Sr3CaO4 (Pm-3m, No. 221) by RPA@r²SCAN => mixing energy relative to SrO and CaO in the Fm-3m structure 30.35 meV/atom